Calculated properties

| Compound | Symmetry | Functional | Calculated electronic band gap [eV] |
|---|---|---|---|
| Zr6Co3RuSn6 | P-6, hexagonal | DFT-r2SCAN | 0.00 |
| Ti3SnO8 | Immm, orthorhombic | DFT-HSE06 | 3.42 |